Relaxed structures from a DFT study of interstitial Be at the threading mixed (a+c) dislocation in GaN (P63mc)

They can include metastable forms and reference structures, such as a clean host or a free molecule. Learned potentials proposed many of the starting structures, and made any amorphous part.

The defect in the dipole's cell (BeGa336N336, charge -1, net moment 1 μB), relaxed in r2SCAN:
673
Lattice="19.2073 -19.3712 2.4399 18.9034 19.3712 -3.2153 0 0 10.3674" pbc="T T T"
N 21.731 9.214 -1.765
N 17.021 11.965 -1.798
N 23.362 11.994 -1.779
N 20.211 11.975 -1.723
N 15.67 14.799 -1.699
N 18.814 14.756 -1.603
N 21.965 14.76 -1.608
Ga 28.049 7.453 -1.526
Ga 13.732 10.096 -1.478
Ga 26.463 10.165 -1.375
N 20.655 17.536 -1.396
N 17.489 17.562 -1.385
Ga 15.317 7.265 -1.349
Ga 26.621 4.724 -1.16
Ga 24.921 7.428 -1.213
Ga 16.931 10.093 -1.223
Ga 23.317 10.158 -1.171
Ga 15.426 12.912 -1.215
Ga 24.959 12.917 -1.176
Ga 18.562 7.337 -1.12
Ga 21.767 7.387 -1.083
Ga 20.139 10.125 -1.121
Ga 18.625 12.888 -1.074
Ga 21.806 12.905 -1.063
Ga 23.505 4.657 -0.96
Ga 28.588 2.098 -0.856
Ga 20.337 4.61 -0.918
Ga 17.26 15.682 -0.92
Ga 20.415 15.671 -0.896
Ga 22.282 1.873 -0.666
Ga 25.427 1.945 -0.747
Ga 19.108 18.451 -0.674
Ga 35.346 0.966 -0.608
Ga 32.211 1.252 -0.632
Ga 19.128 1.823 -0.636
Ga 27.273 -0.737 -0.442
N 32.569 4.777 -0.395
N 7.078 4.649 -0.273
Ga 12.849 0.547 -0.131
Ga 34.17 3.778 -0.124
N 10.348 4.584 -0.107
N 8.863 7.405 -0.05
Ga 9.883 0.846 0.032
Ga 6.738 0.918 0.049
Ga 3.577 0.923 0.069
N 10.535 10.207 0.136
N 29.554 4.799 0.237
N 12.124 7.325 0.25
Ga 16.782 -3.797 0.303
Ga 5.447 3.701 0.272
Ga 8.655 3.671 0.337
N 13.718 4.41 0.414
N 27.986 7.474 0.414
Ga 7.213 6.477 0.461
N 13.753 10.146 0.496
N 31.867 -4.603 0.634
Ga 11.925 3.583 0.558
N 15.346 7.268 0.623
N 26.416 10.187 0.568
N 12.208 -4.768 0.723
Ga 31.186 4.074 0.689
Ga 10.431 6.418 0.656
N 24.899 7.42 0.733
N 16.941 10.109 0.742
Ga 15.398 -6.586 0.823
N 26.598 4.69 0.782
N 18.579 7.325 0.842
N 20.134 10.132 0.835
N 23.293 10.169 0.779
N 15.409 12.946 0.754
N 24.91 12.949 0.773
N 10.653 -7.435 0.878
Ga 31.449 -6.468 0.945
N 17.138 4.497 0.939
Ga 29.61 6.604 0.862
N 21.768 7.376 0.87
Ga 12.092 9.198 0.916
N 18.603 12.912 0.886
N 21.773 12.93 0.891
Be 30.49 -3.932 0.958
N 20.366 4.58 1.04
N 23.522 4.626 0.99
Ga 13.679 6.284 1.043
N 17.187 15.717 1.042
N 33.527 -1.713 1.061
N 28.649 1.995 1.098
Ga 28.028 9.275 1.05
N 20.36 15.706 1.06
N 7.565 -7.385 1.236
Ga 13.848 -4.042 1.178
N 25.483 1.877 1.21
Ga 15.303 9.149 1.243
Ga 13.745 12.002 1.205
Ga 12.285 -6.579 1.329
N 9.236 -4.664 1.267
N 32.239 1.297 1.309
N 19.16 1.778 1.322
N 22.32 1.835 1.291
Ga 26.509 6.532 1.292
Ga 24.892 9.249 1.338
N 19.059 18.491 1.28
Ga 33.355 -3.614 1.436
N 30.311 -0.602 1.351
N 35.364 1.015 1.351
N 16.006 1.634 1.353
Ga 28.197 3.827 1.367
Ga 16.965 6.387 1.425
Ga 18.533 9.188 1.437
Ga 16.973 11.963 1.42
Ga 10.702 -9.237 1.49
N 6.181 -4.606 1.506
N 27.37 -0.87 1.508
Ga 23.378 6.481 1.508
Ga 21.734 9.222 1.467
Ga 20.186 11.97 1.505
Ga 23.36 11.991 1.455
Ga 15.531 14.773 1.539
N 11.199 -1.982 1.559
N 21.063 -0.964 1.627
N 24.22 -0.922 1.56
Ga 15.596 3.511 1.591
Ga 25.135 3.737 1.644
Ga 20.199 6.445 1.553
Ga 18.753 14.737 1.626
Ga 21.934 14.746 1.624
N 8.063 -1.847 1.689
N 14.751 -1.371 1.694
N 17.89 -1.06 1.706
Ga 18.809 3.649 1.74
Ga 21.996 3.699 1.747
Ga 9.177 -6.502 1.779
Ga 10.839 -3.82 1.848
N 4.911 -1.829 1.777
Ga 35.166 -0.869 1.791
N 12.829 0.573 1.799
N 34.143 3.852 1.809
Ga 17.45 17.53 1.838
Ga 20.622 17.514 1.832
N 23.016 -3.708 1.894
N 26.253 -3.684 1.896
Ga 32.125 -0.632 1.87
Ga 27.147 1.027 1.909
N 19.861 -3.751 1.993
N 3.602 0.945 2.024
N 6.76 0.944 2.003
N 9.894 0.885 1.983
Ga 20.793 0.911 2.05
Ga 23.955 0.952 1.99
Ga 30.352 1.429 1.963
N 23.071 -14.721 2.13
N 24.814 -6.463 2.124
Ga 7.783 -3.705 2.14
Ga 17.66 0.829 2.095
Ga 33.845 1.997 2.126
N 19.902 -14.723 2.197
N 23.269 -9.224 2.247
N 21.619 -6.489 2.16
N 16.763 -3.883 2.239
N 29.636 -3.652 2.221
Ga 29.052 -1.748 2.221
Ga 14.651 0.58 2.246
N 5.47 3.724 2.23
N 21.631 -11.98 2.267
N 24.829 -11.962 2.253
N 20.093 -9.249 2.347
N 26.492 -9.193 2.314
N 28.075 -6.404 2.284
Ga 4.66 -3.688 2.274
Ga 22.696 -1.837 2.33
Ga 25.86 -1.798 2.27
N 8.681 3.705 2.299
N 16.786 -14.662 2.383
N 18.476 -11.972 2.427
N 18.471 -6.541 2.355
Ga 19.539 -1.884 2.413
Ga 12.871 -1.387 2.398
Ga 9.708 -0.998 2.386
N 7.235 6.497 2.421
Ga 19.618 -18.452 2.549
Ga 16.381 -2.036 2.521
Ga 3.365 -0.92 2.512
Ga 6.531 -0.925 2.462
N 11.946 3.6 2.511
N 31.073 3.766 2.503
N 16.939 -9.26 2.609
Ga 24.66 -4.583 2.591
N 10.464 6.441 2.623
Ga 21.48 -15.682 2.734
N 15.339 -11.939 2.742
Ga 21.479 -4.622 2.653
Ga 27.956 -4.514 2.724
Ga 11.56 1.708 2.711
Ga 8.388 1.825 2.73
Ga 5.219 1.856 2.724
Ga 18.34 -15.68 2.844
Ga 23.237 -7.366 2.815
N 15.341 -6.564 2.761
Ga 18.38 -4.685 2.838
Ga 2.052 1.848 2.751
N 29.55 6.545 2.799
Ga 20.065 -12.92 2.94
Ga 23.226 -12.903 2.854
Ga 21.698 -10.151 2.928
Ga 24.878 -10.117 2.903
Ga 20.087 -7.41 2.931
Ga 26.447 -7.315 2.86
N 31.395 -6.385 2.891
Ga 7.101 4.622 2.949
Ga 32.677 4.684 2.852
N 12.121 9.209 2.889
N 13.791 -9.241 3.002
N 13.728 -3.781 3
N 13.738 6.308 3.02
N 27.979 9.247 2.99
Ga 18.554 -10.165 3.109
Ga 28.089 -10.107 3.051
Ga 10.358 4.539 3.107
Ga 16.941 -12.89 3.172
N 12.208 -11.896 3.185
Ga 16.969 -7.442 3.223
Ga 29.691 -7.29 3.203
N 26.454 6.494 3.235
Ga 8.854 7.391 3.167
N 15.323 9.172 3.212
N 13.73 12.075 3.171
N 12.219 -6.526 3.268
Ga 15.315 -4.724 3.319
N 28.1 3.746 3.303
N 24.863 9.236 3.284
Ga 15.416 -10.146 3.438
N 10.644 -9.205 3.431
N 33.208 -3.559 3.369
N 16.988 6.378 3.39
N 18.543 9.192 3.397
N 21.726 9.216 3.419
Ga 10.494 10.21 3.356
N 16.981 11.991 3.386
N 23.356 11.996 3.405
Ga 31.488 -4.505 3.538
N 15.546 3.517 3.535
Ga 29.7 4.748 3.476
N 20.189 6.427 3.509
N 23.344 6.454 3.457
Ga 12.084 7.304 3.46
N 20.194 11.983 3.462
N 15.503 14.837 3.502
Ga 13.833 -12.807 3.58
N 25.066 3.695 3.587
N 18.76 14.765 3.584
N 21.946 14.762 3.577
Ga 13.843 -7.446 3.663
N 9.114 -6.461 3.722
N 35.119 -0.831 3.746
N 18.771 3.62 3.697
N 21.946 3.659 3.699
Ga 13.769 4.424 3.654
Ga 28.048 7.452 3.657
Ga 13.692 10.156 3.703
N 10.741 -3.737 3.782
N 32.093 -0.604 3.806
Ga 15.306 7.285 3.833
Ga 26.462 10.165 3.808
N 20.643 17.537 3.787
N 17.462 17.568 3.796
Ga 12.271 -10.109 3.858
N 23.884 0.904 3.944
N 27.061 1.003 3.856
N 30.283 1.337 3.893
Ga 12.356 -4.725 3.969
N 17.61 0.787 4.044
N 20.736 0.862 4.002
Ga 26.621 4.72 4.021
Ga 24.92 7.427 3.97
Ga 16.914 10.11 3.959
Ga 23.314 10.159 4.012
Ga 15.371 12.938 3.975
Ga 24.955 12.917 4.008
Ga 10.718 -7.415 4.123
N 7.712 -3.656 4.086
N 33.841 2.076 4.074
Ga 18.557 7.345 4.062
Ga 21.764 7.389 4.1
Ga 20.132 10.13 4.062
Ga 18.602 12.894 4.111
Ga 21.797 12.907 4.122
N 4.601 -3.648 4.225
N 25.773 -1.844 4.216
N 28.919 -1.747 4.198
N 14.613 0.55 4.179
Ga 17.088 4.55 4.151
Ga 23.506 4.654 4.22
N 22.626 -1.891 4.282
Ga 33.475 -1.755 4.29
N 12.817 -1.32 4.333
N 9.646 -0.947 4.345
Ga 28.587 2.086 4.33
Ga 20.335 4.612 4.264
Ga 17.187 15.695 4.257
Ga 20.388 15.672 4.286
N 19.479 -1.942 4.366
N 6.47 -0.879 4.418
Ga 25.432 1.93 4.425
N 19.64 -18.423 4.505
Ga 7.59 -7.385 4.478
Ga 9.265 -4.689 4.512
N 24.583 -4.63 4.542
N 16.375 -2.117 4.47
N 3.311 -0.879 4.466
Ga 32.197 1.238 4.549
Ga 19.127 1.824 4.547
Ga 22.282 1.871 4.516
Ga 19.094 18.45 4.509
N 21.408 -4.671 4.602
Ga 30.293 -0.526 4.591
Ga 35.339 0.963 4.574
Ga 15.979 1.722 4.574
N 21.497 -15.661 4.687
Ga 6.171 -4.621 4.743
N 27.854 -4.555 4.684
Ga 27.288 -0.775 4.693
N 11.495 1.788 4.668
N 2.003 1.888 4.704
N 5.172 1.896 4.678
N 8.345 1.873 4.687
N 18.345 -15.649 4.794
N 23.234 -12.889 4.809
N 23.206 -7.39 4.771
N 26.433 -7.344 4.827
N 18.293 -4.747 4.781
Ga 11.149 -2.068 4.793
Ga 24.176 -0.88 4.789
N 32.577 4.787 4.788
N 20.057 -12.906 4.89
N 21.68 -10.154 4.879
N 24.879 -10.12 4.862
N 20.035 -7.435 4.879
Ga 8.033 -1.879 4.916
Ga 14.724 -1.283 4.932
Ga 17.865 -0.993 4.928
Ga 21.028 -0.923 4.852
N 7.079 4.651 4.911
N 28.114 -10.1 5.019
Ga 4.881 -1.85 5.006
N 16.912 -12.87 5.114
N 18.516 -10.168 5.053
Ga 22.97 -3.676 5.114
Ga 26.138 -3.62 5.081
Ga 12.848 0.547 5.052
Ga 34.167 3.773 5.058
N 10.347 4.587 5.077
N 8.866 7.415 5.135
N 16.896 -7.476 5.165
N 29.724 -7.277 5.177
Ga 19.837 -3.709 5.224
Ga 9.883 0.847 5.216
Ga 6.738 0.918 5.233
Ga 18.098 -17.512 5.261
N 15.193 -4.816 5.256
Ga 3.576 0.922 5.253
N 10.538 10.244 5.33
Ga 19.954 -14.759 5.432
Ga 23.107 -14.748 5.36
N 15.361 -10.163 5.378
Ga 21.612 -6.462 5.393
Ga 24.787 -6.426 5.355
Ga 29.382 -3.513 5.354
N 29.552 4.816 5.413
N 12.122 7.335 5.434
N 13.77 -12.843 5.519
Ga 21.661 -11.991 5.5
Ga 24.84 -11.972 5.479
Ga 23.273 -9.214 5.475
Ga 26.471 -9.186 5.534
Ga 28.011 -6.391 5.497
N 31.264 -4.361 5.457
Ga 16.78 -3.798 5.486
Ga 5.448 3.702 5.456
Ga 8.655 3.673 5.521
Ga 16.857 -14.717 5.623
Ga 20.117 -9.241 5.583
N 13.767 -7.482 5.602
Ga 18.489 -6.511 5.596
N 13.715 4.414 5.597
Ga 7.216 6.481 5.644
N 27.985 7.481 5.597
Ga 18.527 -11.992 5.666
Ga 11.924 3.585 5.741
N 13.748 10.164 5.67
N 12.209 -10.137 5.797
Ga 10.431 6.422 5.84
N 15.342 7.275 5.804
N 26.415 10.189 5.752
Ga 16.986 -9.269 5.85
N 12.207 -4.768 5.906
Ga 31.188 4.1 5.862
N 24.895 7.428 5.915
N 16.94 10.114 5.923
N 15.421 12.958 5.939
Ga 15.405 -11.975 5.983
Ga 15.397 -6.585 6.007
N 26.588 4.709 5.962
Ga 29.611 6.616 6.045
N 18.575 7.328 6.024
N 20.132 10.135 6.018
N 23.291 10.171 5.962
N 24.91 12.95 5.956
N 10.651 -7.434 6.062
Ga 31.288 -6.253 6.054
N 17.134 4.5 6.12
N 21.763 7.381 6.053
Ga 12.092 9.211 6.1
N 18.605 12.915 6.07
N 21.773 12.931 6.074
Ga 13.849 -9.27 6.245
N 20.359 4.584 6.223
N 23.508 4.641 6.169
Ga 13.678 6.289 6.226
Ga 28.027 9.281 6.234
N 17.2 15.729 6.211
N 20.364 15.708 6.24
N 33.469 -1.682 6.251
N 28.631 2.037 6.279
Ga 12.278 -11.933 6.427
N 7.562 -7.385 6.42
Ga 13.847 -4.042 6.362
N 25.437 1.925 6.38
Ga 15.302 9.155 6.42
Ga 13.747 12.024 6.351
Ga 12.284 -6.579 6.512
N 9.233 -4.664 6.451
N 30.278 -0.473 6.508
N 35.361 1.015 6.534
N 32.244 1.333 6.49
N 16.002 1.636 6.535
N 19.151 1.781 6.505
N 22.302 1.846 6.471
Ga 28.193 3.863 6.543
Ga 26.506 6.545 6.476
Ga 24.89 9.254 6.522
N 19.062 18.493 6.463
Ga 33.118 -3.558 6.579
N 27.189 -0.718 6.617
Ga 16.962 6.389 6.607
Ga 18.531 9.189 6.619
Ga 16.978 11.963 6.604
Ga 23.361 11.993 6.639
Ga 10.701 -9.237 6.673
N 6.174 -4.606 6.69
N 11.197 -1.983 6.743
N 24.165 -0.9 6.741
Ga 20.196 6.448 6.736
Ga 23.372 6.491 6.691
Ga 21.731 9.226 6.65
Ga 20.188 11.972 6.688
Ga 15.557 14.785 6.703
N 21.038 -0.958 6.808
Ga 15.594 3.512 6.775
Ga 25.117 3.768 6.825
Ga 18.759 14.741 6.805
Ga 21.936 14.747 6.806
N 8.06 -1.847 6.872
N 14.747 -1.372 6.877
N 17.879 -1.058 6.889
Ga 18.804 3.652 6.922
Ga 21.987 3.706 6.929
Ga 9.175 -6.502 6.962
Ga 10.838 -3.82 7.031
N 26.019 -3.637 7.022
N 4.905 -1.829 6.961
Ga 35.139 -0.865 6.976
N 12.826 0.573 6.983
N 34.145 3.859 6.993
Ga 17.455 17.533 7.022
Ga 20.624 17.515 7.014
N 22.944 -3.703 7.07
Ga 32.077 -0.588 7.06
Ga 27.083 1.126 7.088
N 18.05 -17.464 7.215
N 19.834 -3.749 7.174
N 28.985 -3.333 7.195
N 3.599 0.945 7.207
N 6.758 0.943 7.187
N 9.892 0.885 7.166
Ga 20.781 0.916 7.233
Ga 23.931 0.972 7.171
Ga 30.363 1.519 7.158
N 23.07 -14.722 7.314
N 21.608 -6.491 7.346
N 24.797 -6.455 7.318
Ga 7.779 -3.705 7.324
Ga 28.838 -1.418 7.269
Ga 17.654 0.831 7.279
Ga 33.852 2.005 7.307
N 19.901 -14.724 7.381
N 24.828 -11.965 7.437
N 23.265 -9.229 7.43
N 16.752 -3.883 7.423
Ga 14.648 0.58 7.43
N 5.47 3.725 7.413
N 21.63 -11.982 7.451
N 20.09 -9.252 7.53
N 26.484 -9.197 7.498
N 18.466 -6.542 7.539
N 28.033 -6.407 7.455
Ga 4.65 -3.689 7.457
Ga 22.66 -1.831 7.513
Ga 25.791 -1.753 7.453
N 8.68 3.705 7.483
N 16.784 -14.665 7.566
N 18.476 -11.974 7.61
Ga 19.523 -1.883 7.597
Ga 12.868 -1.388 7.582
Ga 9.706 -0.998 7.57
Ga 6.528 -0.926 7.646
N 7.237 6.5 7.604
Ga 19.615 -18.453 7.733
Ga 27.592 -4.536 7.738
Ga 16.374 -2.036 7.705
Ga 3.358 -0.921 7.696
N 11.945 3.599 7.695
N 31.063 3.767 7.672
N 16.939 -9.26 7.792
Ga 21.438 -4.625 7.84
Ga 24.543 -4.579 7.794
N 10.464 6.439 7.806
Ga 21.479 -15.683 7.918
N 15.341 -11.937 7.925
N 15.339 -6.563 7.945
Ga 11.559 1.707 7.894
Ga 2.051 1.848 7.934
Ga 8.386 1.825 7.914
Ga 5.217 1.856 7.907
Ga 18.339 -15.682 8.028
Ga 23.226 -12.905 8.039
Ga 23.225 -7.374 8
Ga 18.364 -4.686 8.023
Ga 32.674 4.678 8.036
N 29.551 6.546 7.983
Ga 20.064 -12.922 8.124
Ga 21.696 -10.155 8.112
Ga 24.874 -10.122 8.09
Ga 20.08 -7.415 8.116
Ga 26.431 -7.331 8.063
N 31.415 -6.249 8.059
Ga 7.101 4.624 8.133
N 12.13 9.201 8.073
Ga 28.094 -10.092 8.235
N 13.792 -9.24 8.185
N 13.724 -3.78 8.184
N 13.741 6.301 8.204
N 27.98 9.248 8.174
Ga 18.552 -10.168 8.293
Ga 10.357 4.538 8.29
Ga 8.856 7.394 8.35
N 13.837 11.965 8.325
Ga 16.94 -12.892 8.355
N 12.211 -11.891 8.368
Ga 16.966 -7.444 8.407
Ga 29.721 -7.227 8.381
N 26.454 6.497 8.419
N 15.353 9.135 8.392
N 12.219 -6.525 8.452
Ga 15.31 -4.725 8.504
N 33.209 -3.546 8.549
N 28.098 3.76 8.483
N 24.866 9.236 8.468
Ga 10.501 10.213 8.53
Ga 15.417 -10.145 8.622
N 10.644 -9.203 8.615
N 16.998 6.366 8.573
N 23.345 6.457 8.641
Ga 12.085 7.297 8.643
N 18.556 9.181 8.58
N 15.548 3.514 8.72
Ga 29.701 4.751 8.665
N 20.194 6.423 8.693
Ga 13.837 -12.8 8.765
Ga 13.843 -7.445 8.846
N 25.062 3.707 8.772
Ga 13.769 4.419 8.839
N 9.114 -6.46 8.905
N 35.124 -0.823 8.928
N 18.774 3.617 8.881
N 21.947 3.661 8.883
Ga 12.272 -10.105 9.042
N 10.739 -3.737 8.966
N 32.09 -0.592 8.995
Ga 31.584 -4.472 9.066
N 23.883 0.915 9.128
N 27.046 1.04 9.051
N 30.308 1.388 9.102
Ga 12.354 -4.725 9.153
Ga 29.376 -3.348 9.172
N 28.858 -1.478 9.195
N 17.61 0.787 9.228
N 20.736 0.864 9.187
Ga 10.718 -7.414 9.307
N 7.712 -3.656 9.269
N 33.852 2.082 9.259
Ga 17.093 4.544 9.337
N 4.602 -3.648 9.407
N 25.78 -1.817 9.412
N 14.614 0.549 9.362
N 22.627 -1.885 9.468
Ga 33.482 -1.742 9.47
N 12.818 -1.32 9.517
N 9.646 -0.947 9.529
N 19.481 -1.94 9.552
N 3.312 -0.878 9.649
N 6.471 -0.879 9.601
N 19.637 -18.424 9.689
Ga 7.59 -7.383 9.662
Ga 9.265 -4.688 9.696
N 27.808 -4.494 9.722
N 16.376 -2.116 9.655
N 21.413 -4.665 9.791
N 24.593 -4.604 9.753
Ga 30.3 -0.488 9.799
Ga 15.98 1.721 9.758
N 21.497 -15.66 9.871
Ga 6.172 -4.62 9.927
N 11.496 1.787 9.852
N 2.004 1.889 9.888
N 5.173 1.896 9.862
N 8.345 1.872 9.87
N 18.345 -15.649 9.978
N 23.237 -12.886 9.993
N 24.889 -10.108 10.048
N 23.216 -7.384 9.954
N 26.47 -7.314 10.026
N 18.296 -4.746 9.967
Ga 11.149 -2.068 9.977
Ga 21.03 -0.92 10.038
Ga 24.176 -0.873 9.974
N 20.058 -12.904 10.074
N 21.685 -10.15 10.063
N 20.039 -7.434 10.063
Ga 8.034 -1.879 10.1
Ga 14.725 -1.283 10.117
Ga 17.866 -0.993 10.113
N 18.518 -10.167 10.237
N 28.122 -10.092 10.201
Ga 4.882 -1.85 10.189
N 16.913 -12.868 10.297
N 16.898 -7.476 10.349
Ga 22.974 -3.667 10.309
Ga 26.182 -3.605 10.292
Ga 18.097 -17.512 10.444
N 29.778 -7.243 10.363
N 15.195 -4.816 10.441
Ga 19.84 -3.708 10.411
Ga 23.108 -14.746 10.543
Ga 24.801 -6.416 10.535
Ga 19.955 -14.758 10.615
N 15.361 -10.164 10.563
Ga 21.618 -6.46 10.576
N 13.768 -12.847 10.705
Ga 21.663 -11.989 10.684
Ga 24.844 -11.965 10.663
Ga 23.278 -9.209 10.661
Ga 26.486 -9.167 10.721
Ga 28.054 -6.293 10.668
Ga 16.858 -14.713 10.807
Ga 18.528 -11.99 10.85
Ga 20.12 -9.239 10.767
N 13.768 -7.481 10.786
Ga 18.491 -6.511 10.78
N 12.21 -10.136 10.981
Ga 16.987 -9.269 11.034
Ga 15.405 -11.976 11.168
Ga 13.849 -9.27 11.429
Ga 12.279 -11.932 11.612
N 18.053 -17.462 12.398
